SCAN predicts that CaTaNO2 (P4mm) has a volume per atom of 13.4 Å³/atom.

r2SCAN predicts that Ni8In (I4/mmm) (magnetic moments reversed on every other (001) plane) (remark: doubtful: differences from other cells or methods may come from unequal k-meshes, smearings or other settings) has a cell length a of 7.571 angstrom and a lattice parameter c of 3.577 angstrom.

r²SCAN+D4 gives C6H8I4Hg2N2 (P-1) a computed minimum direct energy gap of 2.612 eV.

PBEsol predicts that HfZr3Co4Pt4In4 (P-43m) (↑↑↓↓ spin order) has a computed band-gap energy of 0.00 eV.